First-principles data

arsenic–barium neutral-atom pair in isolation, lowest-energy state found, μ > 0 for Ba(δ+) polarity / scalar-relativistic r²SCAN / dipole moment at a separation of 1.3 Å: 3.51 D / dipole moment at a separation of 1.4 Å: 1.74 D / dipole moment at a separation of 1.5 Å: 2.42 D / dipole moment at a separation of 1.6 Å: 3.20 D / dipole moment at a separation of 1.8 Å: 2.94 D / dipole moment at a separation of 2 Å: 4.83 D
amorphous In-Ga-Zn oxide (In:Ga:Zn = 5:1:3), O atom (bonded to 4 In; 2.70 Å from the defect) at interstitial H (charge +1; as a hydroxyl; nearest metals Zn at 2.2 Å, Ga at 2.4 Å, In at 2.5 Å, In at 2.8 Å and In at 2.9 Å) / r²SCAN (remark: such values missed their lab check; a learned potential made the glass) / ¹⁷O quadrupole coupling constant (C_Q): -1.32 MHz / electric-field-gradient (EFG) asymmetry η: 0.70
gaseous CrO2(OH)2, name: dihydroxodioxochromium / CCSD(T)//ωB97X-D3(BJ) (remark: not checked against measurements; spin-contaminated) / ionization energy without geometry relaxation: 12.07 eV / AIE: 11.44 eV
regular Zn–O bond near the interface between amorphous InGaZnO$_{4}$ and amorphous HfO$_{2}$ on top of it, 0.4 Å into the amorphous HfO2 from interface 1, total charge 0, reaction: Zn-O + H2 → Zn-H + H-O / HSE06 (remark: one path at one site in one model; the reactants have a lower arrangement; not checked against measurements) / E$_{a}$ (forward): 0.77 eV
bare W(110), full inhibitor layer of butanoic acid (bound by nPrCOOH → C4H7O* + O* + ½ H2), 1.48 nm² cell, 4.0 molecules per nm² / RPBE//r²SCAN+rVV10 (remark: r2SCAN+rVV10 missed its lab check on layers' densities and losses; the first product reacted further) / mean ΔE$_{rxn}$ per molecule: -1.77 eV / adsorption reaction energy of the weakest-bound molecule in the layer (negative = exothermic): -0.69 eV
surface reaction cyclo[CCCHCHCCCHCH]* → CHCHCCCHCHCC* over the Al/Ir-terminated (110) plane of IrAl / rev-vdW-DF2 / breaking C–C bond length in the transition state: 1.98 Å / rigid-slab imaginary frequency at the first-order saddle point, given as a positive number: 421 cm-1 / net Bader charge of the adsorbate at the transition state: -1.40 e / change in forward activation energy on including zero-point energy: -0.07 eV
reaction SiCl(SH)(g) + e⁻ → SiCl⁺(g) + SH(g) + 2e⁻ / ωB97M-V//ωB97X-D3(BJ) (remark: not checked against measurements) / thermochemical reaction threshold ΔE(0 K): 10.83 eV
dissociation of an isolated WOS molecule into WO and S⁻ upon capture of a free electron / B2GP-PLYP-D3(BJ)//ωB97X-D3(BJ) (remark: not checked against measurements; a ground state's spin is unsure) / thermochemical reaction threshold ΔE(0 K): 2.94 eV
bare Si(001)-2×1 surface, reaction SiH4(g) → SiH3* + H* (dissociative adsorption; SiH3 goes to the C atom and H to the Si atom) at the two atoms of one dimer (bare Si and bare C), 2.36 nm² surface cell / transition-state theory on HSE06-D3(BJ)//r²SCAN+rVV10 (remark: r2SCAN+rVV10 missed its lab check on barriers) / log10(rate/s⁻¹) per free site from the gas at 1 Torr, 600 °C: 4.5 / log10(rate/s⁻¹) per free site from the gas at 1 Torr, 800 °C: 4.2 / log10(rate/s⁻¹) per free site from the gas at 1 Torr, 1000 °C: 4.1 / log10 k (s⁻¹) for barrier crossing from the adsorbed state, 400 °C: 11.3 / log10 k (s⁻¹) for barrier crossing from the adsorbed state, 600 °C: 11.4 / log10 k (s⁻¹) for barrier crossing from the adsorbed state, 800 °C: 11.4
Li4Sr3Sb4 in Immm, r2SCAN structure, axes a < b < c / LAK (remark: without dispersion, so weakly bound layers or chains may lie too far apart; its Fermi surface is small, so slight doping could change this greatly) / specific Sharvin conductance, (111) plane: 0.0340 ×10¹⁵ S/m²
model native oxide of W: a-WO$_{3}$, 4.1 OH nm⁻², reaction O-H* + RuO4 → O* and (RuO4·H)*, 1.46 nm² supercell / r²SCAN+rVV10 (remark: not checked against measurements; one patch of a glass that a learned potential made) / reaction energy from the separated reactants to the adsorbed products: 0.40 eV
HfZrO4 in P21, Ti on Zr's site, an ordered alloy / HSE06 (remark: less sure for a partly filled d or f shell; the host's gap may be too narrow; this method missed its lab check) / ε(0/−) − E$_{v}$: 3.67 eV / E$_{c}$ − ε(0/−): 2.07 eV / ε(−/2−) − E$_{v}$: 5.15 eV / E$_{c}$ − ε(−/2−): 0.59 eV